DFT results

Crystal & Case & Functional & Remark & Bader charge on W in the ground state [e] & Bader charge on W in the core-hole state, including the charge of the hole [e] \\
\hline
clean W(110) & surface W atom (bonded to 10 W, and to C of the adsorbate; level with the adsorbate-free surface's top heavy atom; one of 2 alike) beside reacted GaMe3 (split into CH3Ga (on W) and 2 × CH3 (on W)), coverage 0.88 per nm² & r2SCAN on r2SCAN+rVV10 geometries & other products may be lower & 0.21 & -0.38 \\